Simulation summary

wurtzite-structure AlN containing 8.33 at.% lithium and 16.7 at.% titanium relative to total cations, single-domain, fully relaxed Al36Ti8Li4N48 supercell, one special quasi-random structure by PBEsol (remark: not checked against measurements) => stiffness tensor element c11 310 GPa, stiffness tensor element c12 131 GPa, stiffness tensor element c13 115 GPa, stiffness tensor element c33 231 GPa, stiffness tensor element c44 94 GPa
Si,C-codoped wurtzite Al0.75Sc0.25N with 8.33% of the cation sites occupied by Si and 8.33% of the anion sites by C, single-domain, fully relaxed Al32Sc12Si4C4N44 supercell, one special quasi-random structure by r²SCAN+rVV10 (remark: not checked against measurements) => stiffness tensor element c11 335 GPa, stiffness tensor element c12 153 GPa, stiffness tensor element c13 128 GPa, stiffness tensor element c33 244 GPa, stiffness tensor element c44 110 GPa
polar orthorhombic (Pca21) ZrO2 with N on 3.12% of the anion sites and compensating vacancies on 1.56% of the O sites, (111) film at +2% biaxial strain, Zr32O61N2 cell, single domain, axis 1 the long one and 3 along the polarization as counted from fluorite by r2SCAN (remark: not checked against measurements) => stiffness tensor element c11 278 GPa, stiffness tensor element c22 365 GPa, stiffness tensor element c33 375 GPa, stiffness tensor element c23 116 GPa, stiffness tensor element c13 75 GPa, stiffness tensor element c12 97 GPa
wurtzite GaN with B on 16.7% of the cation sites, (0001) film at -3% biaxial strain, one quasi-random Ga40B8N48 cell, single domain by r2SCAN (remark: not checked against measurements) => stiffness tensor element c11 468 GPa, stiffness tensor element c12 190 GPa, stiffness tensor element c13 112 GPa, stiffness tensor element c33 459 GPa, stiffness tensor element c44 104 GPa
Y,Ta-codoped polar orthorhombic Hf0.5Zr0.5O2 (Pca2₁) with 6.25% Y and 6.25% Ta on the cation sites, (001) layer strained biaxially by -2%, random alloy modelled by a single Hf14Zr14Y2Ta2O64 SQS, no domain walls, long axis as 1 and polarization direction as 3, fluorite taken as the nonpolar reference by r²SCAN+rVV10 (remark: not checked against measurements) => stiffness tensor element c11 454 GPa, stiffness tensor element c22 407 GPa, stiffness tensor element c33 415 GPa, stiffness tensor element c23 151 GPa, stiffness tensor element c13 144 GPa, stiffness tensor element c12 201 GPa
wurtzite-structure GaN containing 12.5 at.% strontium and 12.5 at.% hafnium relative to total cations, single-domain, fully relaxed Ga36Sr6Hf6N48 supercell, one special quasi-random structure by HSE06 (remark: not checked against measurements) => stiffness tensor element c11 256 GPa, stiffness tensor element c12 120 GPa, stiffness tensor element c13 102 GPa, stiffness tensor element c33 257 GPa, stiffness tensor element c44 70 GPa
polar orthorhombic (Pca21) ZrO2 with Gd on 18.8% of the cation sites and compensating vacancies on 4.69% of the O sites, stress-free, one quasi-random Zr26Gd6O61 cell, single domain, axis 1 the long one and 3 along the polarization as counted from fluorite by LDA (remark: not checked against measurements; the polar phase is strongly distorted; a more distorted form of the stress-free polar phase is lower; linear only in small strains) => stiffness tensor element c11 296 GPa, stiffness tensor element c22 384 GPa, stiffness tensor element c33 378 GPa, stiffness tensor element c23 141 GPa, stiffness tensor element c13 108 GPa, stiffness tensor element c12 131 GPa
HfO2 in the polar orthorhombic Pca2_1 phase, (111) film, +3% biaxial strain, single domain, axis 1 = long axis, axis 3 ∥ P (fluorite reference) by r2SCAN (remark: not checked against measurements) => stiffness tensor element c11 165 GPa, stiffness tensor element c22 366 GPa, stiffness tensor element c33 366 GPa, stiffness tensor element c23 93 GPa, stiffness tensor element c13 16 GPa, stiffness tensor element c12 44 GPa